Simulation summary

crystal & symmetry & theory & remark & result \\
\hline
La-Y-Ni-Sn compound LaYNi$_4$Sn$_2$ & P$\bar{6}$m2 & PET-OMat-S (machine-learned potential) & - & G$_H$ 39.54 GPa; Young's modulus (Voigt–Reuss–Hill average) 103.3 GPa; C$_{11}$ 167.7 GPa; C$_{12}$ 85.47 GPa; C$_{13}$ 58.25 GPa; C$_{33}$ 101.6 GPa \\
CaTlInPbBr$_6$ & R3 & DFT-PBEsol & - & G$_H$ 5.15 GPa; Young's modulus (Voigt–Reuss–Hill average) 14.29 GPa; C$_{11}$ 32.19 GPa; C$_{12}$ 23.35 GPa; C$_{13}$ 17.96 GPa; C$_{33}$ 20.53 GPa \\
Mo-Ni compound Mo$_4$Ni$_3$ & P6/mmm & EAM (force field) & - & G$_H$ 81.11 GPa; Young's modulus (Voigt–Reuss–Hill average) 209.7 GPa; C$_{11}$ 321.8 GPa; C$_{12}$ 128.2 GPa; C$_{13}$ 85.19 GPa; C$_{33}$ 284.0 GPa \\
MgZn$_2$CoF$_8$ (magnesium zinc cobalt fluoride) & P$\bar{1}$ & MACE-MPA-0 (machine-learned potential) & - & G$_H$ 40.99 GPa; Young's modulus (Voigt–Reuss–Hill average) 107.5 GPa; highest phonon frequency at q = 0 for the cell used in the calculation 475.1 1/cm; alloy formation enthalpy from the C2/m parent compounds Mg$_3$CoF$_8$ and Zn$_3$CoF$_8$ 1.882 meV per atom; Poisson's ratio ν$_H$ in the Hill approximation 0.312; isotropic aggregate V$_P$ 5.981 km s⁻¹ \\
Ga3PAs2 & Pm & PET-OMat-S (machine-learned potential) & - & G$_H$ 41.41 GPa; Young's modulus (Voigt–Reuss–Hill average) 102.1 GPa; Poisson's ratio ν$_H$ in the Hill approximation 0.233; estimated Vickers hardness (empirical correlation) 6.253 GPa; isotropic aggregate V$_P$ 5.010 km s⁻¹; v$_t$ (polycrystal) 2.957 km s⁻¹ \\
FeNi4Al3 & Cmmm & EAM (force field) & not the ground state & G$_H$ 43.87 GPa; Young's modulus (Voigt–Reuss–Hill average) 114.9 GPa; highest phonon frequency at q = 0 for the cell used in the calculation 350.0 1/cm; Poisson's ratio ν$_H$ in the Hill approximation 0.310; isotropic aggregate V$_P$ 5.138 km s⁻¹; v$_t$ (polycrystal) 2.697 km s⁻¹ \\
Fe$_{12}$Si$_3$Ge & Pm$\bar{3}$m & SevenNet-0 (machine-learned potential) & - & G$_H$ 48.05 GPa; Young's modulus (Voigt–Reuss–Hill average) 132.2 GPa; highest phonon frequency at q = 0 for the cell used in the calculation 330.7 1/cm; alloy formation enthalpy from the Fm$\bar{3}$m parent compounds Fe$_3$Ge and Fe$_3$Si -1.643 meV per atom; Poisson's ratio ν$_H$ in the Hill approximation 0.375; isotropic aggregate V$_P$ 5.609 km s⁻¹ \\
Rh-Co compound Rh$_2$Co$_3$ & P$\bar{6}$m2 & PET-OMat-S (machine-learned potential) & - & G$_H$ 102.0 GPa; Young's modulus (Voigt–Reuss–Hill average) 262.2 GPa; C$_{11}$ 361.9 GPa; C$_{12}$ 136.3 GPa; C$_{13}$ 115.4 GPa; C$_{33}$ 366.6 GPa \\
Y$_2$P$_2$TeSe & P$\bar{1}$ & PET-MAD-S 1.6 (machine-learned potential) & - & G$_H$ 36.41 GPa; Young's modulus (Voigt–Reuss–Hill average) 92.47 GPa; highest phonon frequency at q = 0 for the cell used in the calculation 351.9 1/cm; alloy formation enthalpy from the P21/m parent compounds YPSe and YPTe 23.84 meV per atom; Poisson's ratio ν$_H$ in the Hill approximation 0.270; isotropic aggregate V$_P$ 4.645 km s⁻¹ \\
NaLiB$_2$C$_2$ & Pmm2 & AM05 & - & G$_H$ 107.1 GPa; Young's modulus (Voigt–Reuss–Hill average) 257.9 GPa; Poisson's ratio ν$_H$ in the Hill approximation 0.204; isotropic aggregate V$_P$ 10.95 km s⁻¹; v$_t$ (polycrystal) 6.679 km s⁻¹; θ$_D$ from elastic constants 1067 K \\
Ag2HgSnS3Te & Cm & SevenNet-l3i5+D3(BJ) (machine-learned potential) & - & G$_H$ 9.44 GPa; Young's modulus (Voigt–Reuss–Hill average) 26.20 GPa; Poisson's ratio ν$_H$ in the Hill approximation 0.389; isotropic aggregate V$_P$ 2.917 km s⁻¹; v$_t$ (polycrystal) 1.246 km s⁻¹; θ$_D$ from elastic constants 141.7 K \\
In3GaTeSeS2 & Pm & PET-OMAD-S+D3(BJ) (machine-learned potential) & doubtful: it relaxed to a cell whose proportions differ from the given one's by over 8% & G$_H$ 19.32 GPa; Young's modulus (Voigt–Reuss–Hill average) 49.63 GPa; Poisson's ratio ν$_H$ in the Hill approximation 0.284; isotropic aggregate V$_P$ 3.219 km s⁻¹; v$_t$ (polycrystal) 1.768 km s⁻¹; θ$_D$ from elastic constants 206.3 K \\
InGa$_2$Al$_3$Sb$_4$P$_2$ & P1 & PET-OMAD-S+D3(BJ) (machine-learned potential) & - & G$_H$ 28.48 GPa; Young's modulus (Voigt–Reuss–Hill average) 73.85 GPa; highest phonon frequency at q = 0 for the cell used in the calculation 411.7 1/cm; alloy formation enthalpy from the R3 parent compounds InGa$_2$Al$_3$Sb$_6$ and InGa$_2$Al$_3$P$_6$ 29.01 meV per atom; Poisson's ratio ν$_H$ in the Hill approximation 0.296; estimated Vickers hardness (empirical correlation) 4.301 GPa \\
Pt2PdNi5 & R3m & MACE-MPA-0 (machine-learned potential) & - & G$_H$ 86.38 GPa; Young's modulus (Voigt–Reuss–Hill average) 227.9 GPa; C$_{11}$ 351.9 GPa; C$_{12}$ 159.9 GPa; C$_{13}$ 134.0 GPa; C$_{33}$ 334.9 GPa \\
Rb$_4$In$_4$PoTe$_3$ & Cm & PET-MAD-S 1.6 (machine-learned potential) & - & G$_H$ 13.16 GPa; Young's modulus (Voigt–Reuss–Hill average) 32.54 GPa; highest phonon frequency at q = 0 for the cell used in the calculation 166.2 1/cm; alloy formation enthalpy from the Cmcm parent compounds RbInPo and RbInTe -0.477 meV per atom; Poisson's ratio ν$_H$ in the Hill approximation 0.237; isotropic aggregate V$_P$ 2.810 km s⁻¹ \\
Ba-Au-Tl-In compound BaAu$_3$TlIn$_2$ & Pm & DFT (r2SCAN) & doubtful: the differences between the cells may be largely numerical noise or rounding & G$_H$ 21.80 GPa; Young's modulus (Voigt–Reuss–Hill average) 58.42 GPa \\
Ti-Al-Pb compound Ti$_5$AlPb$_2$ & I4/mcm & PET-MAD-S 1.6 (machine-learned potential) & - & G$_H$ 49.89 GPa; Young's modulus (Voigt–Reuss–Hill average) 127.8 GPa; C$_{11}$ 179.9 GPa; C$_{12}$ 74.18 GPa; C$_{13}$ 53.31 GPa; C$_{33}$ 156.9 GPa \\
TaWS$_2$Te$_2$ & P$\bar{6}$m2 & rVV10 & - & G$_H$ 25.93 GPa; Young's modulus (Voigt–Reuss–Hill average) 65.79 GPa; C$_{11}$ 131.7 GPa; C$_{12}$ 47.52 GPa; C$_{13}$ 13.62 GPa; C$_{33}$ 59.41 GPa \\
YPd3Ga4 & P4/mmm & PET-MAD-S 1.6 (machine-learned potential) & - & G$_H$ 13.31 GPa; Young's modulus (Voigt–Reuss–Hill average) 38.30 GPa; C$_{11}$ 108.5 GPa; C$_{12}$ 101.1 GPa; C$_{13}$ 101.3 GPa; C$_{33}$ 125.0 GPa \\
Sc$_8$C$_2$N$_3$ & C2/m & PET-OMAD-S (machine-learned potential) & - & G$_H$ 69.39 GPa; Young's modulus (Voigt–Reuss–Hill average) 171.9 GPa; Poisson's ratio ν$_H$ in the Hill approximation 0.239; isotropic aggregate V$_P$ 7.387 km s⁻¹; v$_t$ (polycrystal) 4.329 km s⁻¹; θ$_D$ from elastic constants 583.5 K \\
Mg$_4$TeS$_3$ & Cm & hybrid DFT (HSE06) & - & G$_H$ 18.08 GPa; Young's modulus (Voigt–Reuss–Hill average) 48.57 GPa; alloy formation enthalpy from the P63mc parent compounds MgTe and MgS 49.65 meV per atom; Poisson's ratio ν$_H$ in the Hill approximation 0.343; isotropic aggregate V$_P$ 5.340 km s⁻¹; v$_t$ (polycrystal) 2.608 km s⁻¹ \\
SrCaIn2Al2Te5Se3 & P1, triclinic & PET-MAD-S 1.6+D3(BJ) (machine-learned potential) & - & G$_H$ 15.60 GPa; Young's modulus (Voigt–Reuss–Hill average) 39.42 GPa; highest phonon frequency at q = 0 for the cell used in the calculation 362.9 1/cm; alloy formation enthalpy from the P422 parent compounds SrCaIn$_2$Al$_2$Te$_8$ and SrCaIn$_2$Al$_2$Se$_8$ 18.05 meV per atom; Poisson's ratio ν$_H$ in the Hill approximation 0.263; isotropic aggregate V$_P$ 3.160 km s⁻¹ \\
BeZn3S4 & P-43m & DFT (LDA) & - & G$_H$ 43.29 GPa; Young's modulus (Voigt–Reuss–Hill average) 112.1 GPa; C$_{11}$ 127.8 GPa; C$_{12}$ 72.49 GPa; C$_{44}$ 58.48 GPa; highest phonon frequency at q = 0 for the cell used in the calculation 524.0 1/cm \\
PtAgO$_2$ (platinum silver oxide) & P2/m & DFT-PBEsol & - & G$_H$ 35.99 GPa; Young's modulus (Voigt–Reuss–Hill average) 99.63 GPa; Poisson's ratio ν$_H$ in the Hill approximation 0.384; isotropic aggregate V$_P$ 4.289 km s⁻¹; v$_t$ (polycrystal) 1.859 km s⁻¹; θ$_D$ from elastic constants 263.5 K \\